[transition-state theory on r2SCAN+rVV10] clean TiSi2(001) with the C54 structure, reaction C3H9Si* + H2 → C3H10Si + H* at a full inhibitor layer of (dimethylamino)trimethylsilane (bound by SiMe3(NMe2) → SiC3H9* + C2H6N*; 1.3 per nm²), 1.57 nm² surface unit cell, gas-phase pressure of 10 Pa (remark: this method missed its lab check on layers' densities and losses; a higher saddle may lie on the way; the slab has a lower form): lg of the reactive collision probability at the surface at 250 °C = -5.0
[transition-state theory with Eckart tunneling on ωB97M-V//ωB97X-D3(BJ)] the gas-phase silylation GaF3 + SiH2Cl2 → Ga(SiHCl2)F2 + HF (remark: not checked against measurements): high-pressure-limit log₁₀(reaction efficiency per collision) at 100 °C = -23.4, high-pressure-limit log₁₀(reaction efficiency per collision) at 200 °C = -19.5, high-pressure-limit log₁₀(reaction efficiency per collision) at 300 °C = -16.9, high-pressure-limit log₁₀(reaction efficiency per collision) at 400 °C = -15.1
[transition-state theory with Eckart tunneling on ωB97M-V//ωB97X-D3(BJ)] gas-phase oxidative addition Ru(acac)2(CO) + HCl → RuH(acac)2Cl(CO), acac: acetylacetonate (remark: this method missed its lab check on rates; may be far slower at low pressure): high-pressure-limit log₁₀(reaction efficiency per collision) at 100 °C = -12.2, high-pressure-limit log₁₀(reaction efficiency per collision) at 200 °C = -10.5, high-pressure-limit log₁₀(reaction efficiency per collision) at 300 °C = -9.4, high-pressure-limit log₁₀(reaction efficiency per collision) at 400 °C = -8.6
[transition-state theory on rev-vdW-DF2//r2SCAN+rVV10] bare (110) face of molybdenum, reaction Si(nPr)Cl3 → SiC3H7* + Cl* + Cl* + Cl* (in which further bonds part too; Si(nPr)Cl3 = trichloro(propyl)silane), 1.12 nm² surface unit cell, gas-phase pressure of 10 Pa (remark: this method missed its lab check on sticking probabilities; an upper limit; no saddle was found): lg of the reactive collision probability at the surface at 250 °C = 0.0
[transition-state theory on optB88-vdW//r2SCAN+rVV10] amorphous WO3 with 4.1 OH per nm² (a model of tungsten's native oxide), reaction O-H* + Mo(NtBu)2(NMe2)2 → O-Mo(NtBu)2(NMe2)* + HNMe2 (Mo(NtBu)2(NMe2)2 = bis(tert-butylimido)bis(dimethylamido)molybdenum), 1.46 nm² cell, gas at 10 Pa (remark: r2SCAN+rVV10 missed its lab check on sticking probabilities; an upper limit; no saddle was found; one patch of a glass that a learned potential made): lg of the reactive collision probability at the surface at 250 °C = 0.0
[transition-state theory with Eckart tunneling on ωB97M-V//ωB97X-D3(BJ)] gas-phase reaction Ru(C2H5)Cp(CO)2 + Si(OH)(CH3)(OSiH3)2 → Ru(OSi(CH3)(OSiH3)2)Cp(CO)2 + C2H6, second reactant: a molecular model of a silanol beside a methyl; surface modeled: a low-k organosilicate (remark: not checked against measurements): high-pressure-limit log₁₀(reaction efficiency per collision) at 100 °C = -39.5, high-pressure-limit log₁₀(reaction efficiency per collision) at 200 °C = -32.8, high-pressure-limit log₁₀(reaction efficiency per collision) at 300 °C = -28.4, high-pressure-limit log₁₀(reaction efficiency per collision) at 400 °C = -25.3
[transition-state theory with Eckart tunneling on ωB97M-V//ωB97X-D3(BJ)] gas-phase reaction Hf(MeCp)2(CH3)2 + Si(OH)2(OSiH3)2 → Hf(OSi(OH)(OSiH3)2)(MeCp)(CH3)2 + MeCpH, second reactant: a molecular model of a geminal silanol; surface modeled: silica; MeCpH: 1-methylcyclopentadiene (remark: not checked against measurements; part of the path wasn't followed, so the barrier may be higher): high-pressure-limit log₁₀(reaction efficiency per collision) at 100 °C = -14.1, high-pressure-limit log₁₀(reaction efficiency per collision) at 200 °C = -12.8, high-pressure-limit log₁₀(reaction efficiency per collision) at 300 °C = -12.0, high-pressure-limit log₁₀(reaction efficiency per collision) at 400 °C = -11.4
[transition-state theory on rev-vdW-DF2//r2SCAN+rVV10] bare TiN(100), reaction Mo(C6H6)2 → C12H11Mo* + H* (by C-H scission, on the surface's metal atoms) at a full inhibitor layer of aniline (bound by aniline → C6H6N* + ½ H2; 4.5 per nm²), 1.78 nm² cell, gas at 10 Pa (remark: not checked against measurements; a spectator ligand has slipped on or left its metal; a structure isn't fully relaxed; with estimated vibrations): lg of the reactive collision probability at the surface at 250 °C = -40.6
[transition-state theory on HSE06-D3(BJ)//r2SCAN+rVV10] amorphous SiO2 surface with an OH density of 4.1 nm⁻², reaction [C4H9O3P]H* + Hf(NEtMe)4 → [C4H9O3P]Hf(NEtMe)3* + HNEtMe (Hf(NEtMe)4 = tetrakis(ethylmethylamido)hafnium) at a full inhibitor layer of butylphosphonic acid (bound by BuPO3H2 + OH* → PC4H10O3* + H2O; 3.4 per nm²), less one molecule per cell,, 1.45 nm² surface unit cell, gas-phase pressure of 10 Pa (remark: not checked against measurements; an upper limit; one patch of a glass that a learned potential made; the slab has a lower form; with estimated vibrations): lg of the reactive collision probability at the surface at 250 °C = 0.0
[transition-state theory with Eckart tunneling on ωB97M-V//ωB97X-D3(BJ)] metathesis reaction NbBr5(g) + SiH3N(CH3)2(g) → Nb(N(CH3)2)Br4(g) + SiH3Br(g) (remark: not checked against measurements): high-pressure-limit log₁₀(reaction efficiency per collision) at 100 °C = -10.8, high-pressure-limit log₁₀(reaction efficiency per collision) at 200 °C = -10.0, high-pressure-limit log₁₀(reaction efficiency per collision) at 300 °C = -9.5, high-pressure-limit log₁₀(reaction efficiency per collision) at 400 °C = -9.1
[transition-state theory with Eckart tunneling on ωB97M-V//ωB97X-D3(BJ)] the gas-phase reaction Ti(N(CH3)2)4 + C6H5OH → Ti(OC6H5)(N(CH3)2)3 + HN(CH3)2, second reactant: a molecular model of a phenolic hydroxyl; surface modeled: an oxidised carbon mask, or a resist (remark: not checked against measurements; overstated, as the saddle lies below the reactants): high-pressure-limit log₁₀(reaction efficiency per collision) at 100 °C = -4.3, high-pressure-limit log₁₀(reaction efficiency per collision) at 200 °C = -4.9, high-pressure-limit log₁₀(reaction efficiency per collision) at 300 °C = -5.2, high-pressure-limit log₁₀(reaction efficiency per collision) at 400 °C = -5.4
[transition-state theory with Eckart tunneling on ωB97M-V//ωB97X-D3(BJ)] the gas-phase protolysis Ru(EtCp)(dmpd) + HI → Ru(EtCp)I + Hdmpd, Hdmpd: 2,4-dimethyl-1,3-pentadiene, dmpd: 2,4-dimethylpentadienyl (remark: this method missed its lab check on rates; a far lower saddle may exist): high-pressure-limit log₁₀(reaction efficiency per collision) at 100 °C = -7.5, high-pressure-limit log₁₀(reaction efficiency per collision) at 200 °C = -6.3, high-pressure-limit log₁₀(reaction efficiency per collision) at 300 °C = -6.0, high-pressure-limit log₁₀(reaction efficiency per collision) at 400 °C = -5.8
[transition-state theory with Eckart tunneling on ωB97M-V//ωB97X-D3(BJ)] gas-phase reaction CH3CH2SH + cyclo[OSiH2OSiH2OSiH2] → CH3CH2SSiH2OSiH2OSiH2OH, second reactant: a molecular model of a siloxane ring of three Si; surface modeled: silica (remark: not checked against measurements): high-pressure-limit log₁₀(reaction efficiency per collision) at 100 °C = -24.3, high-pressure-limit log₁₀(reaction efficiency per collision) at 200 °C = -20.4, high-pressure-limit log₁₀(reaction efficiency per collision) at 300 °C = -17.8, high-pressure-limit log₁₀(reaction efficiency per collision) at 400 °C = -15.9
[transition-state theory with Eckart tunneling on ωB97M-V//ωB97X-D3(BJ)] the gas-phase addition MoO2Br2 + H2O → MoO(OH)2Br2 (remark: not checked against measurements; may be far slower at low pressure): high-pressure-limit log₁₀(reaction efficiency per collision) at 100 °C = -15.2, high-pressure-limit log₁₀(reaction efficiency per collision) at 200 °C = -13.1, high-pressure-limit log₁₀(reaction efficiency per collision) at 300 °C = -11.6, high-pressure-limit log₁₀(reaction efficiency per collision) at 400 °C = -10.6
[transition-state theory with Eckart tunneling on ωB97M-V//ωB97X-D3(BJ)] the gas-phase abstraction Si(CH3)3(N(CH3)2) + OH → Si(CH2)(CH3)2(N(CH3)2) + H2O: high-pressure-limit log₁₀(reaction efficiency per collision) at 100 °C = -3.9, high-pressure-limit log₁₀(reaction efficiency per collision) at 200 °C = -4.0, high-pressure-limit log₁₀(reaction efficiency per collision) at 300 °C = -4.1, high-pressure-limit log₁₀(reaction efficiency per collision) at 400 °C = -4.1
[transition-state theory on HSE06-D3(BJ)//r2SCAN+rVV10] amorphous Ta2O5 surface with an OH density of 4.7 nm⁻², reaction [C4H9S]* + Hf(NMe2)4 → NMe2* + [C4H9S]Hf(NMe2)3 (Hf(NMe2)4 = tetrakis(dimethylamido)hafnium) at a full inhibitor layer of butanethiol (bound by BuSH + OH* → C4H9S* + H2O; 3.1 per nm²), 1.27 nm² surface unit cell, gas-phase pressure of 10 Pa (remark: not checked against measurements; no saddle was found; one patch of a glass that a learned potential made; the products lie above the transition state; the slab has a lower form; with estimated vibrations): lg of the reactive collision probability at the surface at 250 °C = -0.6
[transition-state theory on r2SCAN+rVV10] amorphous Al2O3 surface with an OH density of 7.2 nm⁻², reaction [C5H7O2]* + Mo(PhEt)2 → [C5H7O2]Mo(PhEt)* + PhEt (Mo(PhEt)2 = bis(ethylbenzene)molybdenum) at a full inhibitor layer of acetylacetone (enol) (bound by Hacac + OH* → C5H7O2* + H2O; 3.6 per nm²), 1.11 nm² surface unit cell, gas-phase pressure of 10 Pa (remark: not checked against measurements; from a constrained structure, not a true saddle; one patch of a glass that a learned potential made; the slab has a lower form; the top may be a constrained point on the way into the layer; the true top may be higher; with estimated vibrations): lg of the reactive collision probability at the surface at 250 °C = -23.0
[transition-state theory on rev-vdW-DF2//r2SCAN+rVV10] bare NiAl(110), reaction [C6H6N]* + MoCl5 → Cl* + [C6H6N]MoCl4 at a full inhibitor layer of aniline (bound by aniline → C6H6N* + ½ H2; 4.3 per nm²), 0.92 nm² cell, gas at 10 Pa (remark: not checked against measurements; a lower path may exist; from a constrained structure, not a true saddle; the top may be a constrained point on the way into the layer; with estimated vibrations): lg of the reactive collision probability at the surface at 400 °C = -15.6
[transition-state theory with Eckart tunneling on ωB97M-V//ωB97X-D3(BJ)] gas-phase abstraction Ru(EtCp)(dmpd) + CH3 → Ru(cyclo[C(CHCH3)CHCHCHCH])(dmpd) + CH4, dmpd: 2,4-dimethylpentadienyl (remark: not checked against measurements): high-pressure-limit log₁₀(reaction efficiency per collision) at 100 °C = -9.1, high-pressure-limit log₁₀(reaction efficiency per collision) at 200 °C = -8.2, high-pressure-limit log₁₀(reaction efficiency per collision) at 300 °C = -7.6, high-pressure-limit log₁₀(reaction efficiency per collision) at 400 °C = -7.1
[transition-state theory with Eckart tunneling on ωB97M-V//ωB97X-D3(BJ)] the gas-phase addition WOCl4 + H2O → W(OH)2Cl4 (remark: not checked against measurements; may be far slower at low pressure): high-pressure-limit log₁₀(reaction efficiency per collision) at 100 °C = -16.5, high-pressure-limit log₁₀(reaction efficiency per collision) at 200 °C = -14.1, high-pressure-limit log₁₀(reaction efficiency per collision) at 300 °C = -12.4, high-pressure-limit log₁₀(reaction efficiency per collision) at 400 °C = -11.1
[transition-state theory with Eckart tunneling on ωB97M-V//ωB97X-D3(BJ)] the gas-phase ligand exchange SiH2I2 + SiH2Cl2 → SiHClI2 + SiH3Cl (remark: not checked against measurements): high-pressure-limit log₁₀(reaction efficiency per collision) at 100 °C = -29.5, high-pressure-limit log₁₀(reaction efficiency per collision) at 200 °C = -24.4, high-pressure-limit log₁₀(reaction efficiency per collision) at 300 °C = -21.1, high-pressure-limit log₁₀(reaction efficiency per collision) at 400 °C = -18.8
[transition-state theory with Eckart tunneling on ωB97M-V//ωB97X-D3(BJ)] the gas-phase ligand exchange Cu(iPr-amd) + AlH(CH3)2 → CuH + Al(iPr-amd)(CH3)2, iPr-amd: N,N'-diisopropylacetamidinate (remark: not checked against measurements; in ωB97M-V at 300 °C it's limited by collisions, so only an upper bound; overstated, as the saddle lies below the reactants): high-pressure-limit log₁₀(reaction efficiency per collision) at 100 °C = 0.0, high-pressure-limit log₁₀(reaction efficiency per collision) at 200 °C = 0.0, high-pressure-limit log₁₀(reaction efficiency per collision) at 300 °C = 0.0, high-pressure-limit log₁₀(reaction efficiency per collision) at 400 °C = 0.0
[transition-state theory on r2SCAN+rVV10] OH-covered Cu2O(100) (5.6 bridging OH per nm²), a model for native Cu oxide, reaction O-H* + TiCl4 → O-TiCl3* + HCl, 1.43 nm² surface unit cell, gas-phase pressure of 10 Pa (remark: this method missed its lab check on sticking probabilities; with estimated vibrations): lg of the reactive collision probability at the surface at 250 °C = 0.0
[transition-state theory on rev-vdW-DF2//r2SCAN+rVV10] bare (110) face of tungsten, reaction RuO4 → RuO3* + O*, 1.13 nm² surface unit cell, gas-phase pressure of 10 Pa (remark: this method missed its lab check on sticking probabilities; a higher saddle may lie on the way; a lower, reacted state exists; an upper limit; no saddle was found): lg of the reactive collision probability at the surface at 250 °C = 0.0
[transition-state theory on r2SCAN+rVV10] model native oxide of Mo: a-MoO3, 4.1 OH nm⁻², reaction Ru(tmm)(CO)3 → Ru(tmm)(CO)2* + CO (Ru(tmm)(CO)3 = tricarbonyl(trimethylenemethane)ruthenium) at a full inhibitor layer of acetic acid (bound by AcOH + OH* → C2H3O2* + H2O; 4.1 per nm²), 1.46 nm² surface unit cell, gas-phase pressure of 10 Pa (remark: not checked against measurements; from a constrained structure, not a true saddle; one patch of a glass that a learned potential made; the reference layer relaxed to a lower form; with estimated vibrations): lg of the reactive collision probability at the surface at 250 °C = -16.3
[transition-state theory with Eckart tunneling on ωB97M-V//ωB97X-D3(BJ)] formation of RhH(CH2CHCH2)Cl(CO)2 from Rh(CH2CHCH2)(CO)2 and HCl by gas-phase oxidative addition (remark: this method missed its lab check on rates; may be far slower at low pressure): high-pressure-limit log₁₀(reaction efficiency per collision) at 100 °C = -12.2, high-pressure-limit log₁₀(reaction efficiency per collision) at 200 °C = -10.5, high-pressure-limit log₁₀(reaction efficiency per collision) at 300 °C = -9.3, high-pressure-limit log₁₀(reaction efficiency per collision) at 400 °C = -8.5
[transition-state theory on optB88-vdW//r2SCAN+rVV10] Si(100)-(2×1), with one H on each dimer atom, carrying the product of Si-H* + RuCpEt(CO)2 → Si-RuEt(CO)2* + CpH, reaction RuEt(CO)2* + H2 → RuH(CO)2* + C2H6 (with further changes of bonds), 1.18 nm² surface unit cell, gas-phase pressure of 10 Pa (remark: not checked against measurements; a lower path may exist): lg of the reactive collision probability at the surface at 250 °C = -4.3
[transition-state theory with Eckart tunneling on ωB97M-V//ωB97X-D3(BJ)] gas-phase ligand exchange between TiF4 and SiH2I2 to form TiF3I and SiH2FI (remark: not checked against measurements): high-pressure-limit log₁₀(reaction efficiency per collision) at 100 °C = -14.5, high-pressure-limit log₁₀(reaction efficiency per collision) at 200 °C = -12.5, high-pressure-limit log₁₀(reaction efficiency per collision) at 300 °C = -11.2, high-pressure-limit log₁₀(reaction efficiency per collision) at 400 °C = -10.3
[transition-state theory with Eckart tunneling on ωB97M-V//ωB97X-D3(BJ)] gas-phase reaction MoO2Br2 + Si(OCH3)(OSiH3)3 → MoO(OSi(OSiH3)3)(CH3O)Br2, second reactant: a molecular model of a methoxy group; surface modeled: silica (remark: not checked against measurements; part of the path wasn't followed, so the barrier may be higher): high-pressure-limit log₁₀(reaction efficiency per collision) at 100 °C = -14.4, high-pressure-limit log₁₀(reaction efficiency per collision) at 200 °C = -13.1, high-pressure-limit log₁₀(reaction efficiency per collision) at 300 °C = -12.2, high-pressure-limit log₁₀(reaction efficiency per collision) at 400 °C = -11.6
[transition-state theory on optB88-vdW//r2SCAN+rVV10] bare (0001) face of ruthenium, reaction SiH2(NEt2)2 → SiH(NEt2)2* + H* (SiH2(NEt2)2 = bis(diethylamino)silane), 1.57 nm² surface unit cell, gas-phase pressure of 10 Pa (remark: r2SCAN+rVV10 missed its lab check on sticking probabilities; an upper limit; no saddle was found): lg of the reactive collision probability at the surface at 250 °C = 0.0
[transition-state theory with Eckart tunneling on ωB97M-V//ωB97X-D3(BJ)] In(CH3)3 + SiHCl3 → In(SiCl3)(CH3)2 + CH4 (silylation, gas phase) (remark: not checked against measurements): high-pressure-limit log₁₀(reaction efficiency per collision) at 100 °C = -23.7, high-pressure-limit log₁₀(reaction efficiency per collision) at 200 °C = -20.0, high-pressure-limit log₁₀(reaction efficiency per collision) at 300 °C = -17.5, high-pressure-limit log₁₀(reaction efficiency per collision) at 400 °C = -15.7
[transition-state theory with Eckart tunneling on ωB97M-V//ωB97X-D3(BJ)] gas-phase abstraction Ru(EtCp)(dmpd) + OH → Ru(CH3C(CH2)CHC(CH2)CH2)(EtCp) + H2O, dmpd: 2,4-dimethylpentadienyl (remark: not checked against measurements; part of the path wasn't followed, so the barrier may be higher; overstated, as the saddle lies below the reactants): high-pressure-limit log₁₀(reaction efficiency per collision) at 100 °C = -2.7, high-pressure-limit log₁₀(reaction efficiency per collision) at 200 °C = -3.0, high-pressure-limit log₁₀(reaction efficiency per collision) at 300 °C = -3.3, high-pressure-limit log₁₀(reaction efficiency per collision) at 400 °C = -3.4